Computed values

Sn0.56Mg0.23Zn0.16W0.05O1.66 glass was studied in r2SCAN+rVV10 (remark: a learned potential made the glass), where its optical dielectric constant equals 3.96 and its static dielectric constant ε0 equals 14.3.